{"formula": "W6PtCu", "sg": "P4/mmm", "xc": "EAM (force field)", "remark": "without LO-TO splitting", "maximum zone-center phonon frequency (no LO-TO splitting) [cm-1]": 179}
{"formula": "hexagonal TiCoGe", "sg": "P63mc, no. 186", "xc": "r2SCAN meta-GGA", "remark": "without LO-TO splitting", "maximum zone-center phonon frequency (no LO-TO splitting) [cm-1]": 280}
{"formula": "orthorhombic HgCd2SnS4", "sg": "Cmmm, no. 65", "xc": "PET-MAD-S 1.6 (machine-learned potential)", "remark": "without LO-TO splitting", "maximum zone-center phonon frequency (no LO-TO splitting) [cm-1]": 243}
{"formula": "LaNiO6Br", "sg": "P312", "xc": "CHGNet 0.3.0 (machine-learned potential)", "remark": "not the ground state; without LO-TO splitting", "maximum zone-center phonon frequency (no LO-TO splitting) [cm-1]": 654}